Computed values

[HSE06 ΔSCF on r²SCAN+rVV10 geometries] (111)-oriented bixbyite In2O3 with a bare surface, surface In atom (bonded to 5 O, and to Cl of the adsorbate; 1.1 Å below the adsorbate-free surface's top heavy atom; one of 3 alike) beside reacted HfCl4 (split into Cl3Hf (on In and O) and Cl (on In)), areal coverage of 0.56 per square nanometer (remark: its lab check passed, but had no case like this; other products may be lower): core-level In 3d5/2 binding-energy shift (relative to the substrate's own line) = 0.47 eV
[r2SCAN meta-GGA] zinc-blende ZnS (F-43m), Al on Zn's site next to interstitial H, charge 0, C3v symmetry, local vibrational mode: the 3rd highest of 5, 2-fold degenerate: share of the mode's kinetic energy (on the defect's Al) = 0.57, share of the mode's kinetic energy (on an S 2.31 Å from the defect's Al, the highest in share of 3 such) = 0.12, share of the mode's kinetic energy (on an S 2.31 Å from the defect's Al, the 2nd highest in share of 3 such) = 0.12, share of the mode's kinetic energy (on an S 2.31 Å from the defect's Al, the 3rd highest in share of 3 such) = 0.12
[binary-encounter-Bethe (BEB) theory on G0W0 levels//ωB97X-D3(BJ)] gaseous Zn(EtCp)2, name: bis(ethylcyclopentadienyl)zinc (remark: not checked against measurements): total electron-impact ionization cross section at 50 eV = 36.4 Å², total electron-impact ionization cross section at 70 eV = 38.4 Å², total electron-impact ionization cross section at 100 eV = 37.5 Å², total electron-impact ionization cross section at 200 eV = 30.1 Å², total electron-impact ionization cross section at 500 eV = 18.1 Å², total electron-impact ionization cross section at 1000 eV = 11.1 Å²
[r²SCAN+rVV10] aminated monoclinic HfO2(001) with 3.8 bridging NH2 and 3.8 bridging OH per nm², band of the bend of OH bonded to two Hf (the lower in wavenumber of 2 such; 3 modes per cell) at the reacting site before the step N-H* + HfCl4 → N-HfCl3* + HCl, lateral cell size 1.1 nm² (remark: not checked against measurements): infrared intensity (per cell, field normal to the surface) = 47 km/mol
[r²SCAN ΔSCF] Ga2O3 (amorphous), Ga atom (neighbours O at 1.82, 1.83, 1.98, 2.01 and 2.22 Å; nearest metal Ga at 2.82 Å; 2.66 Å from the defect) at an O vacancy (charge +2; the missing O was bonded to 3 Ga; nearest metals Ga at 2.4 Å, Ga at 2.7 Å, Ga at 2.8 Å, Ga at 3.0 Å and Ga at 3.0 Å) (remark: not checked against measurements; a learned potential made the glass; without the cell's charged background, about 0.2 eV higher per unit of positive charge): core-level Ga 2p binding-energy shift (relative to its element's mean in the defect-free film) = 0.27 eV
[LC-ωPBE-D3(BJ)/SMD//B3LYP-D4 with no outer waters] conversion of aqueous [Zn(H2O)6]²⁺ to [Zn(C6H8N3O2)(H2O)3]⁺ with uptake of one C6H8N3O2⁻ and loss of 3 H2O, ligand, in any protonation state: L-histidinate (remark: the same calculation in ωB97M-V/SMD missed its lab check; the method's mean absolute error on like measurements is 10.4 log units): log10 of the binding constant at 25 °C = 21.0
[RPBE on r²SCAN+rVV10 geometries] shorted Ni(001)/t-Hf0.5Zr0.5O2(100) (P42/nmc)/Ni(001) capacitor, 8 cation planes thick, ordered alloy, clamped to the polar phase's lattice, pseudocubic indices, fourfold axis in the plane along the polar phase's long axis, fcc Ni strained to fit the film, abrupt single-domain model (remark: not checked against measurements): energy relative to the same capacitor with a polar film = 77 meV per formula unit, part of the energy relative to the polar capacitor that comes from the two interfaces and the field = 0.13 J/m²
[r2SCAN meta-GGA] CoSi2 (cobalt disilicide) (Fm-3m), interstitial hydrogen atom, alternative low-energy configuration, H coordinated to 2 Si and 2 Co, 1.33 Å from the closest Si site of the defect-free lattice: Bader charge of H = -0.63 e, Bader volume of H = 4.4 Å³
[r²SCAN-D4//ωB97X-D3(BJ)] the gas-phase ligand exchange WH2Cp2 + Al(N(CH3)2)3 → WH(N(CH3)2)Cp2 + AlH(N(CH3)2)2 (remark: not checked against measurements): reaction enthalpy at 298 K = 103.4 kJ/mol
[transition-state theory on PBEsol] Os_1 on Rh(110) (remark: the same calculation in r2SCAN+rVV10 missed its lab check on barriers; functionals disagree on its spin; the prefactor is assumed, and may be tenfold off): rate per path of exchange with a surface atom (25 °C) = 11 s⁻¹, rate per path of exchange with a surface atom (100 °C) = 1900 s⁻¹, rate per path of exchange with a surface atom (250 °C) = 680000 s⁻¹, rate per path of exchange with a surface atom (400 °C) = 1.8e+07 s⁻¹
[TASK on r²SCAN geometries] AlAs (F-43m) with a substitutional silicon concentration of 1.4×10²¹ cm⁻³ (6.25% of the arsenic sublattice), periodic charge-neutral doping, pristine r2SCAN lattice constants, SOC not included (remark: not checked against measurements): shift on doping of the lowest level into which the conduction band edge splits = 0.018 eV, spectral weight of the lowest level into which the conduction band edge splits = 67 %, shift on doping of the second-lowest level into which the conduction band edge splits = 0.149 eV, spectral weight of the second-lowest level into which the conduction band edge splits = 33 %
[HSE06 ΔSCF] orthorhombic Hf0.5Zr0.5O2(100) on amorphous SiO2, O atom (bonded to 1 Si at 1.66 Å, 1 Al at 1.84 Å and 1 Zr at 2.24 Å; bonded to the added Al; 0.1 Å into the orthorhombic Hf0.5Zr0.5O2 from the interface) at an O vacancy with 2 Al in place of Zr and Hf beside it (charge 0; 1.2 Å into the orthorhombic Hf0.5Zr0.5O2 from the interface) in a stack (remark: atoms' shifts narrowly missed their lab check; one small model of the interface; the alloy is an ordered stand-in): core-level O 1s binding-energy shift (relative to the same atom without the defect) = 0.50 eV